tetragonal barium molybdate was studied in HSE06, where its calculated bandgap equals 5.59 eV. When BaMoO4 (I41/a) is measured, the optical gap is 4.3 eV (scheelite, powder, solid-state synthesis at 900 C, crystallite size 154 nm, UV-Vis absorption).

Within optB86b-vdW, Si2O3Cl2 (space group P321, no. 150) is found to have a total magnetic moment per atom of 0.00 μ_B/atom.

Within r2SCAN, C14 TiZn2 is found to have a maximum local magnetic moment of 1.09 μB, a spontaneous magnetization of 0.36 T, an abs(P(EF)) of 5 % and a ferromagnetic stabilization energy relative to the lowest competing magnetic order of 51 meV per magnetic atom.

KC2N3 (space group P-62m) was studied in r2SCAN+rVV10, where its total magnetic moment per atom equals 0.00 μ_B/atom.

lithium hexafluorozirconate (Li2ZrF6) (space group P-31m, no. 162) was studied in r2SCAN+rVV10, Reuss's bound at 300 K, where its r2SCAN Reuss-averaged bulk modulus at 300 K equals 61 GPa.

cobalt diboride (CoB2) (space group Pnma, no. 62) was studied in r2SCAN, where its mean atomic volume equals 8.1 Å³/atom.

Fe5O8 (space group P-1, no. 2) was studied in r2SCAN, where its E_f equals -1.58 eV per atom.

Within r2SCAN+U+rVV10, vanadium(III) chloride (VCl3) (space group R-3c, no. 167) is found to have a D_calc of 3.12 g/cc. In experiments on VCl3 (R-3), the density is 2.82 g/cm³ (293 K, pyknometry).

Within r2SCAN+rVV10, TlAc2CuSe4 (space group I-42d, no. 122) is found to have an E_f of -1.58 eV per atom.

Within r2SCAN, NaCoSi2O6 (space group Pbca, no. 61) is found to have an E_f of -2.42 eV per atom.

RbTlS2 (space group I4/mcm, no. 140) was studied in r2SCAN+rVV10, where its D_calc equals 5.35 g/cc, its energy relative to the most stable decomposition products equals -30 meV atom⁻¹ and its E_coh per atom equals 3.13 eV per atom.

Tl2HfI6 (space group Fm-3m, no. 225) was studied in HSEsol, where its total magnetic moment per atom equals 0.00 μ_B/atom.

CsHfO2F (space group P4/mmm, no. 123) was studied in HSE06, where its total magnetic moment per atom equals 0.00 μ_B/atom.

Within r2SCAN+rVV10, BiUTe (space group P4/nmm, no. 129) is found to have a D_calc of 10.41 g/cc, an energy relative to the most stable decomposition products of -121 meV atom⁻¹, an E_coh per atom of 4.50 eV per atom and a N(EF) of 0.56 per eV per atom.

V4S3Br2 (space group P-3m1, no. 164) was studied in r2SCAN+rVV10, where its mean atomic volume equals 18.8 Å³/atom.

Within r2SCAN, Sr2Fe3RhSi4 (space group P-4m2) is found to have a modulus of rigidity (G) of 53 GPa and an elastic modulus of 129 GPa.